DFT results

Within HSE06 on r2SCAN geometries, an O atom (bonded to 4 Zn; 3.11 Å from the defect) at an O vacancy holding one H (charge +1; as H on metal; the missing O was bonded to 1 Ga and 2 Zn; nearest metals Zn at 1.7 Å, Zn at 1.9 Å, Ga at 2.4 Å, Zn at 2.8 Å and Zn at 2.8 Å) in a-GaZnO (Ga:Zn = 1:5) (remark: such values missed their lab check; a learned potential made the glass; the sign means little, as η is near 1) is found to have a C_Q (e²qQ/h) of ¹⁷O of 2.28 MHz.

Within LAK on r2SCAN geometries, an O atom (bonded to 1 Ga and 2 Zn; 3.26 Å from the defect) at an O vacancy holding one H (charge +1; as H on metal; the missing O was bonded to 3 Ga; nearest metals Ga at 1.6 Å, Ga at 2.7 Å, Ga at 3.2 Å, Ga at 3.4 Å and Zn at 3.4 Å) in a-GaZnO (Ga:Zn = 2:1) (remark: such values missed their lab check; a learned potential made the glass) is found to have a C_Q (e²qQ/h) of ¹⁷O of 3.99 MHz.

An O atom (bonded to 2 In and 1 Ga at 1.87 to 2.14 Å) in non-crystalline In–Ga–Zn oxide with [In]:[Ga]:[Zn] = 2:3:1 (melt-quench model no. 3, without defects) was studied in r2SCAN with semicore states (remark: such values missed their lab check; a learned potential made the glass), where its C_Q (e²qQ/h) of ¹⁷O equals 3.79 MHz.

Within HSE06 on r2SCAN geometries, an O atom (bonded to 1 In and 2 Ga; 3.33 Å from the defect) at interstitial H (charge +1; as a hydroxyl; nearest metals Ga at 2.4 Å, Ga at 2.5 Å, In at 2.6 Å, Ga at 2.9 Å and In at 3.3 Å) in amorphous In-Ga oxide (In:Ga = 1:2) (remark: such values missed their lab check; a learned potential made the glass; includes a lasting rearrangement of the glass) is found to have a C_Q (e²qQ/h) of ¹⁷O of 5.78 MHz.

An O atom (bonded to 2 In and 2 Zn; 3.18 Å from the defect) at interstitial H (charge +1; as a hydroxyl; nearest metals Zn at 2.4 Å, Zn at 2.4 Å, Zn at 2.6 Å, In at 2.6 Å and In at 2.9 Å) in a-InZnO (In:Zn = 1:3) was studied in r²SCAN (remark: such values missed their lab check; a learned potential made the glass), where its C_Q (e²qQ/h) of ¹⁷O equals 2.33 MHz and its asymmetry parameter η of the electric field gradient tensor equals 0.82.

An O atom (bonded to 2 Ga and 1 Zn at 1.86 to 2.03 Å) in non-crystalline In–Ga–Zn oxide with [In]:[Ga]:[Zn] = 1:4:1 (melt-quench model no. 6, without defects) was studied in LAK on r2SCAN geometries (remark: such values missed their lab check; a learned potential made the glass; the sign means little, as η is near 1), where its C_Q (e²qQ/h) of ¹⁷O equals -5.04 MHz.

An O atom (bonded to 2 In and 2 Zn at 2.00 to 2.17 Å) in a-InZnO (In:Zn = 1:2) (melt-quench model no. 4, without defects) was studied in r2SCAN with semicore states (remark: such values missed their lab check; a learned potential made the glass), where its C_Q (e²qQ/h) of ¹⁷O equals -3.92 MHz.

Within LAK on r2SCAN geometries, an O atom (bonded to 3 Ga; 2.73 Å from the defect) at interstitial H (charge +1; as a hydroxyl; nearest metals Ga at 2.4 Å, Ga at 2.5 Å, Ga at 2.5 Å, Ga at 2.6 Å and Ga at 3.0 Å) in non-crystalline Ga<sub>2</sub>O<sub>3</sub> (remark: such values missed their lab check; a learned potential made the glass) is found to have a C_Q (e²qQ/h) of ¹⁷O of 6.04 MHz.

Within LAK on r2SCAN geometries, an O atom (bonded to 2 In and 1 Ga; to 3 In and 1 Ga without the defect; 3.84 Å from the defect) at an O vacancy (charge +2; the missing O was bonded to 2 In, 1 Ga and 1 Zn; nearest metals In at 2.3 Å, In at 2.3 Å, Ga at 2.3 Å, Zn at 2.4 Å and Ga at 3.6 Å) in non-crystalline In–Ga–Zn oxide with [In]:[Ga]:[Zn] = 3:2:1 (remark: such values missed their lab check; a learned potential made the glass; includes a lasting rearrangement of the glass) is found to have a C_Q (e²qQ/h) of ¹⁷O of 3.56 MHz.

An O atom (bonded to 1 In and 2 Ga at 1.84 to 2.14 Å) (the higher in coupling of 2 such) in a-InGaO (In:Ga = 1:5) (melt-quench model no. 3, without defects) was studied in r2SCAN with semicore states (remark: such values missed their lab check; a learned potential made the glass), where its C_Q (e²qQ/h) of ¹⁷O equals 5.88 MHz.

An O atom (bonded to 3 Ga; 2.99 Å from the defect) at an O vacancy (charge 0; the missing O was bonded to 3 Ga; nearest metals Ga at 1.5 Å, Ga at 1.5 Å, Ga at 2.0 Å, Ga at 3.2 Å and Zn at 3.3 Å) in a-GaZnO (Ga:Zn = 5:1) was studied in r²SCAN (remark: such values missed their lab check; a learned potential made the glass), where its C_Q (e²qQ/h) of ¹⁷O equals 4.43 MHz and its asymmetry parameter η of the electric field gradient tensor equals 0.41.

An O atom (bonded to 4 Zn; 2.56 Å from the defect) at an O vacancy holding two H (charge +2; as one H on metal and a hydroxyl; the missing O was bonded to 2 In and 2 Zn; nearest metals Zn at 2.2 Å, In at 2.2 Å, Zn at 2.3 Å, In at 2.6 Å and In at 2.9 Å) in a-InZnO (In:Zn = 2:1) was studied in r²SCAN (remark: such values missed their lab check; a learned potential made the glass; includes a lasting rearrangement of the glass), where its C_Q (e²qQ/h) of ¹⁷O equals -0.64 MHz and its asymmetry parameter η of the electric field gradient tensor equals 0.60.

An O atom (bonded to 1 In, 1 Ga and 2 Zn; 3.04 Å from the defect) at an O vacancy (charge +2; the missing O was bonded to 2 In and 2 Zn; nearest metals Zn at 2.1 Å, In at 2.2 Å, In at 2.3 Å, Zn at 2.5 Å and Ga at 2.7 Å) in amorphous InGaZnO4 (cooled at 3 K/ps) was studied in r²SCAN (remark: such values missed their lab check; a learned potential made the glass; includes a lasting rearrangement of the glass), where its C_Q (e²qQ/h) of ¹⁷O equals -3.27 MHz and its asymmetry parameter η of the electric field gradient tensor equals 0.34.

Within LAK on r2SCAN geometries, an O atom (of a hydroxyl; neighbours Zn at 1.98 Å (which has 4 O), Zn at 2.05 Å (4 O), Zn at 2.08 Å (4 O); H at 0.997 Å; 1.0 Å from the defect) at interstitial H (charge +1; as a hydroxyl; nearest metals Zn at 2.4 Å, Zn at 2.4 Å, Zn at 2.5 Å, Ga at 2.6 Å and Zn at 2.6 Å) in non-crystalline In–Ga–Zn oxide with [In]:[Ga]:[Zn] = 1:3:6 (remark: such values missed their lab check; a learned potential made the glass) is found to have a C_Q (e²qQ/h) of ¹⁷O of -4.16 MHz and an asymmetry parameter η of the electric field gradient tensor of 0.39.

Within LAK on r2SCAN geometries, an O atom (bonded to 1 In and 3 Zn at 1.95 to 2.16 Å) in non-crystalline In–Ga–Zn oxide with [In]:[Ga]:[Zn] = 2:1:3 (melt-quench model no. 5, without defects) (remark: such values missed their lab check; a learned potential made the glass) is found to have a C_Q (e²qQ/h) of ¹⁷O of 2.40 MHz.

Within r²SCAN, an O atom (bonded to 1 In and 3 Zn; 2.42 Å from the defect) at an O vacancy holding two H (charge 0; as two H on metals; the missing O was bonded to 2 In, 1 Ga and 1 Zn; nearest metals Zn at 2.1 Å, Ga at 2.1 Å, In at 2.2 Å, In at 2.3 Å and In at 3.4 Å) in non-crystalline In–Ga–Zn oxide with [In]:[Ga]:[Zn] = 5:1:3 (remark: such values missed their lab check; a learned potential made the glass) is found to have a C_Q (e²qQ/h) of ¹⁷O of -1.61 MHz and an asymmetry parameter η of the electric field gradient tensor of 0.53.

Within r2SCAN with semicore states, an O atom (bonded to 2 In and 2 Ga at 1.94 to 2.37 Å) in amorphous In-Ga oxide (In:Ga = 3:1) (defect-free, quenched sample 8) (remark: such values missed their lab check; a learned potential made the glass) is found to have a C_Q (e²qQ/h) of ¹⁷O of -3.34 MHz.

Within r2SCAN with semicore states, an O atom (bonded to 4 Zn at 1.92 to 2.11 Å) in a-InZnO (In:Zn = 1:5) (melt-quench model no. 4, without defects) (remark: such values missed their lab check; a learned potential made the glass) is found to have a C_Q (e²qQ/h) of ¹⁷O of -1.92 MHz.

An O atom (bonded to 2 In and 2 Ga; to 1 In and 2 Ga without the defect; 3.10 Å from the defect) at interstitial H (charge -1; as a hydroxyl; nearest metals In at 2.1 Å, In at 2.4 Å, In at 2.4 Å, In at 2.7 Å and In at 2.8 Å) in amorphous In-Ga oxide (In:Ga = 2:1) was studied in LAK on r2SCAN geometries (remark: such values missed their lab check; a learned potential made the glass; the structure isn't a minimum in HSE06; it may ionize in a larger cell; metals trap two of the electrons, and in HSE06 such forms are almost never as stable as charge +1), where its C_Q (e²qQ/h) of ¹⁷O equals -4.48 MHz.

Within HSE06 on r2SCAN geometries, an O atom (bonded to 3 In; 2.67 Å from the defect) at an O vacancy (charge 0; the missing O was bonded to 3 In; nearest metals In at 1.9 Å, In at 2.0 Å, In at 2.3 Å, In at 2.5 Å and In at 3.4 Å) in amorphous In2O3 (remark: such values missed their lab check; a learned potential made the glass; it may ionize in a larger cell; includes a lasting rearrangement of the glass) is found to have a C_Q (e²qQ/h) of ¹⁷O of 6.10 MHz.

An O atom (bonded to 2 In and 1 Ga; 2.85 Å from the defect) at an O vacancy (charge 0; the missing O was bonded to 1 In, 2 Ga and 1 Zn; nearest metals Ga at 1.6 Å, Ga at 1.6 Å, In at 2.2 Å, Zn at 2.4 Å and In at 3.7 Å) in non-crystalline In–Ga–Zn oxide with [In]:[Ga]:[Zn] = 2:1:1 was studied in r²SCAN (remark: such values missed their lab check; a learned potential made the glass), where its C_Q (e²qQ/h) of ¹⁷O equals 4.41 MHz and its asymmetry parameter η of the electric field gradient tensor equals 0.48.

Within r²SCAN, an O atom (bonded to 1 In and 2 Ga; 3.97 Å from the defect) at an O vacancy holding two H (charge 0; as two H on metals; the missing O was bonded to 4 In; nearest metals In at 2.1 Å, In at 2.2 Å, In at 2.4 Å, In at 2.6 Å and In at 3.8 Å) in amorphous In-Ga-Zn oxide (In:Ga:Zn = 3:1:1) (remark: such values missed their lab check; a learned potential made the glass; the structure isn't a minimum in HSE06) is found to have a C_Q (e²qQ/h) of ¹⁷O of 4.61 MHz and an asymmetry parameter η of the electric field gradient tensor of 0.10.

An O atom (bonded to 3 In; 2.80 Å from the defect) at an O vacancy (charge 0; the missing O was bonded to 4 In; nearest metals In at 2.0 Å, In at 2.1 Å, In at 2.5 Å, In at 2.7 Å and Ga at 3.4 Å) in non-crystalline In–Ga–Zn oxide with [In]:[Ga]:[Zn] = 4:1:1 was studied in HSE06 on r2SCAN geometries (remark: such values missed their lab check; a learned potential made the glass), where its C_Q (e²qQ/h) of ¹⁷O equals 5.49 MHz.

Within LAK on r2SCAN geometries, an O atom (bonded to 1 In and 3 Zn at 1.93 to 2.16 Å) (the higher in coupling of 2 such) in non-crystalline In–Ga–Zn oxide with [In]:[Ga]:[Zn] = 5:1:6 (melt-quench model no. 6, without defects) (remark: such values missed their lab check; a learned potential made the glass) is found to have a C_Q (e²qQ/h) of ¹⁷O of 2.33 MHz.

An O atom (bonded to 1 In and 2 Ga; 3.45 Å from the defect) at an O vacancy holding two H (charge 0; as two H on metals; the missing O was bonded to 2 In and 2 Ga; nearest metals Ga at 2.2 Å, Ga at 2.2 Å, In at 2.3 Å, In at 2.8 Å and In at 3.4 Å) in amorphous In-Ga oxide (In:Ga = 1:1) was studied in r²SCAN (remark: such values missed their lab check; a learned potential made the glass), where its C_Q (e²qQ/h) of ¹⁷O equals 5.40 MHz and its asymmetry parameter η of the electric field gradient tensor equals 0.20.

An O atom (bonded to 1 Ga and 3 Zn at 1.89 to 2.04 Å) in a-GaZnO (Ga:Zn = 1:2) (melt-quench model no. 6, without defects) was studied in LAK on r2SCAN geometries (remark: such values missed their lab check; a learned potential made the glass), where its C_Q (e²qQ/h) of ¹⁷O equals -2.78 MHz.

An O atom (bonded to 2 In and 1 Zn; 3.32 Å from the defect) at an O vacancy holding one H (charge +1; as H on metal; the missing O was bonded to 2 In and 1 Ga; nearest metals Ga at 1.9 Å, In at 2.3 Å, In at 2.3 Å, Zn at 3.0 Å and In at 3.7 Å) in amorphous In-Ga-Zn oxide (In:Ga:Zn = 1:2:1) was studied in HSE06 on r2SCAN geometries (remark: such values missed their lab check; a learned potential made the glass), where its C_Q (e²qQ/h) of ¹⁷O equals -5.08 MHz.

An O atom (bonded to 3 Ga; 3.59 Å from the defect) at interstitial H (charge -1; as H on metal; nearest metals Zn at 1.6 Å, Zn at 1.8 Å, Ga at 3.1 Å, Ga at 3.1 Å and Zn at 3.3 Å) in amorphous Ga-Zn oxide (Ga:Zn = 1:1) was studied in LAK on r2SCAN geometries (remark: such values missed their lab check; a learned potential made the glass; usually not the lowest form at this charge), where its C_Q (e²qQ/h) of ¹⁷O equals 4.85 MHz.

An O atom (bonded to 1 Ga and 2 Zn at 1.84 to 2.00 Å) in non-crystalline In–Ga–Zn oxide with [In]:[Ga]:[Zn] = 1:1:4 (melt-quench model no. 6, without defects) was studied in r2SCAN with semicore states (remark: such values missed their lab check; a learned potential made the glass), where its C_Q (e²qQ/h) of ¹⁷O equals 4.97 MHz.

Within HSE06 on r2SCAN geometries, an O atom (bonded to 1 In and 3 Zn; 3.22 Å from the defect) at an O vacancy (charge 0; the missing O was bonded to 2 In and 2 Zn; nearest metals Zn at 1.7 Å, In at 1.8 Å, In at 2.1 Å, Zn at 2.3 Å and Zn at 3.0 Å) in a-InZnO (In:Zn = 1:1) (remark: such values missed their lab check; a learned potential made the glass) is found to have a C_Q (e²qQ/h) of ¹⁷O of 2.64 MHz.